Calculated properties

crystal; symmetry; system; measured; theory; remark; m_e* [m_0]
In2Te5; I4/m; -; -; DFT-PBEsol; -; 0.30
Ga5AlP6; #156; +1% [1-100] uniaxial strain, lateral dimensions fixed; -; DFT-PBEsol; -; 0.17
cubic CsPbBr3; #221; -; -; LDA (VWN); -; 0.19
TiO2(B); -; -; TiO2 (anatase, I41/amd): electron mass 1 m_e (approximate); DFT-PBEsol; -; 2.02
GeSi3O8; Cmmm; +0.8% biaxial strain in the (001) plane; -; DFT-PBE; -; 0.42
MgPbO2; #99; -; -; DFT-r2SCAN; -; 0.64
hexagonal La2O3; -; +2% uniaxial deformation along [1-100]; -; DFT-PBEsol; doubtful; 1.41
TiSiC2; P3m1; +1% biaxial strain in the (0001) plane; -; DFT-PBEsol; doubtful; 0.81
ordered Na0.75Li0.25S; #164; -; -; DFT (LDA); -; 0.60
ordered Si0.25Ge0.75O2; #5; -1% uniaxial deformation along [010]; -; DFT-PBE; -; 0.50
Ba2PbTiO6; #123; at a pressure of 8 GPa; -; DFT-r2SCAN; -; 0.30
Ba2Bi2O2Se3; #12; -1.5% uniaxial deformation along [010]; -; DFT-PBE; doubtful: the result may have an error that comes from the set-up or the analysis; 0.35